DFT results

Ag4 Mg6 Y1 in P$\bar{6}$m2, neutral vacant Mg site (Va$_{\mathrm{Mg}}$) (4-fold site), 33-atom host supercell, chemical potentials taken from the elemental phases by r2SCAN → defect formation energy 1.08 eV
NbCoP in P31m, neutral P vacancy (9-fold site), 27-atom cell, from the pure elements by r2SCAN → defect formation energy 2.44 eV
GeSi5 in P-6m2, neutral Si-on-Ge antisite, 48-atom cell, Si-rich by MACE-MPA-0 (machine-learned potential) → defect formation energy -0.02 eV
Ni1 O2 Te1 in P1, neutral vacant O site (Va$_{\mathrm{O}}$) (site 7 of 8), 32-atom host supercell, chemical potentials taken from the elemental phases by r2SCAN (remark: doubtful: it includes the strain energy of another functional's geometry) → defect formation energy 2.66 eV
Hg4 S1 Se2 Te1 in I$\bar{4}$2m, neutral Se-on-S antisite defect (Se$_{\mathrm{S}}$), 32-atom host supercell, chemical potentials taken from the elemental phases by HSE06 (remark: doubtful: it includes the strain energy of another functional's geometry) → defect formation energy -0.19 eV
Br4 Cs2 F2 Ta1 in C2/m, neutral Ta self-interstitial (Ta$_{\mathrm{i}}$), 36-atom host supercell, chemical potentials taken from the elemental phases by r²SCAN+SOC (remark: doubtful: it includes the strain energy of another functional's geometry) → defect formation energy 3.30 eV
KH2CoPO5 in Pmn21, neutral K vacancy, 40-atom cell, from the pure elements by PBEsol → defect formation energy 2.91 eV
Ge5 Si8 Sn1 in R3m, neutral vacant Ge site (Va$_{\mathrm{Ge}}$) (site 3 of 5), 42-atom host supercell, chemical potentials taken from the elemental phases by PBEsol (remark: doubtful: a label or description may not fit the structure that was computed) → defect formation energy 0.79 eV
Y4Ni2InSn4 in P-1, neutral In interstitial, 33-atom cell, from the pure elements by vdW-DF-cx (remark: doubtful: it includes the strain energy of another functional's geometry) → defect formation energy 0.96 eV
Ni3 Ru1 Si4 Ti4 in Pm, neutral Ru-on-Ti antisite defect (Ru$_{\mathrm{Ti}}$) (site 1 of 4), 24-atom host supercell, chemical potentials taken from the elemental phases by r²SCAN+SOC → defect formation energy 0.87 eV
Mg1 O16 W4 Zn3 in P2, neutral Mg self-interstitial (Mg$_{\mathrm{i}}$), 24-atom host supercell, chemical potentials taken from the elemental phases by PBEsol (remark: doubtful) → defect formation energy 0.26 eV
M'-LuTaO4 in P2/c, neutral O interstitial, 24-atom cell, from the pure elements by r2SCAN → defect formation energy 1.45 eV